Mg4ZnSTeSe3 in P1 by r2SCAN → absorption edge at α = 10 μm⁻¹ 4.073 eV, reflectance at 589 nm 16.21 %, refractive index at a wavelength of 589 nm 2.348, extinction coefficient at 589 nm 0.000, refractive index at a wavelength of 193 nm 2.122, extinction coefficient at 193 nm 1.755
monoclinic LaNa2SbTe4 in P2/m by HSEsol → calculated energy band gap 1.28 eV
tetragonal Mg4Sb2N in I4/mmm by PBEsol → DOS within ~0.4 eV of EF 0.380 states/eV per atom
orthorhombic Au3AgTi2 in Imma by r2SCAN → calculated energy band gap 0.00 eV
hexagonal AlTi2 in P63/mmc by HSE12s → calculated energy band gap 0.00 eV
InPt3Rh, slab cut parallel to the (001) plane, ~8 Å slab cut parallel to {110} of the tetragonal parent structure, with Cd occupying the outermost In sites by optPBE-vdW → WF 5.25 eV
orthorhombic Al2GaCa in Pnma by HSE06 → calculated energy band gap 0.00 eV
monoclinic NiZr2S4 in Cm, neutral Ni-on-S antisite (site 2 of 4), 35 atoms per supercell, pure elements as reference by r²SCAN+rVV10 → formation enthalpy 4.31 eV
orthorhombic ordered Hg0.25Zn0.75S0.25Te0.75 in Amm2, neutral Zn-on-Hg antisite, 32-atom supercell by GW (G₀W₀@r²SCAN) → calculated largest energy gap near the Fermi level 0.950 eV, calculated energy of the lowest unoccupied state relative to the highest occupied state 0.950 eV
orthorhombic Cu2O3 (copper(III) oxide) in Fdd2, Pd dopant on a Cu site, 1 in every 12 substituted by PBEsol → calculated energy of the lowest unoccupied state relative to the highest occupied state 0.000 eV
orthorhombic In4PdIrBa2 in Amm2 by r²SCAN+SOC → DOS within ~0.2 eV of EF 0.447 states/eV per atom
CaCu3Si2Ge2O12 in C2/m by PBEsol+U (remark: doubtful: it includes the strain energy of another functional's geometry) → mixing energy relative to CaCu3Ge4O12 and CaCu3Si4O12 in the Im-3 structure 86.45 meV atom⁻¹